Relaxed structures from a DFT study of the gas-phase ligand exchange Hf(CH3)2I2 + Al(CH3)3 → Hf(CH3)3I + Al(CH3)2I

They can include metastable forms and fragments. Learned potentials proposed many of the starting structures.

A free molecule (2 C, 6 H, 1 Hf and 2 I atoms, singlet), relaxed in ωB97X-D3(BJ):
11
pbc="F F F"
Hf 0.106 0.82 0.273
C -0.658 -0.891 1.384
H -1.56 -1.303 0.894
H -0.929 -0.624 2.421
H 0.101 -1.694 1.429
C 0.54 -0.023 -1.688
H 0.936 0.738 -2.385
H 1.29 -0.831 -1.607
H -0.374 -0.451 -2.138
I -1.846 2.631 0.02
I 2.395 1.626 1.397

A free molecule (3 C, 9 H, 1 Hf and 1 I atoms, singlet), relaxed in ωB97X-D3(BJ):
14
pbc="F F F"
Hf -0.348 0.21 -0.501
C 1.784 -0.024 -0.977
H 2.342 -0.373 -0.088
H 1.948 -0.763 -1.782
H 2.24 0.929 -1.302
C -0.431 1.565 1.226
H 0.175 1.164 2.061
H -0.036 2.568 0.981
H -1.463 1.697 1.598
C -1.015 -1.748 0.24
H -2.064 -1.721 0.589
H -0.389 -2.07 1.093
H -0.945 -2.53 -0.538
I -1.798 1.096 -2.599

The reactants' complex (1 Al, 5 C, 15 H, 1 Hf and 2 I atoms, singlet), relaxed in ωB97X-D3(BJ):
24
pbc="F F F"
Hf 0.248 1.496 -0.5
C -1.699 0.031 0.274
H -2.151 -0.77 -0.337
H -2.101 0.963 -0.156
H -2.153 -0.007 1.28
C -0.778 1.309 -2.449
H -0.071 1.554 -3.263
H -1.206 0.316 -2.663
H -1.598 2.048 -2.503
I -0.912 3.63 0.684
I 2.667 2.504 -1.175
Al 0.082 -0.835 0.738
C -0.043 -2.547 1.639
H -0.625 -3.274 1.047
H 0.952 -2.989 1.814
H -0.537 -2.453 2.62
C 1.08 -0.851 -1.038
H 1.388 -0.17 -1.85
H 0.494 -1.632 -1.553
H 2.029 -1.302 -0.699
C 1.057 0.627 1.77
H 1.53 1.609 1.6
H 0.432 0.76 2.669
H 1.914 -0.015 2.049
